Task: estimate the r2SCAN+U result for Zn₃NiO₄ (Cm, No. 8) (remark: the magnetic order is undecided).
Answer: largest atomic moment 1.66 μB, magnetisation 0.00 T and lead of parallel spins over the best other order -1 meV per magnetic atom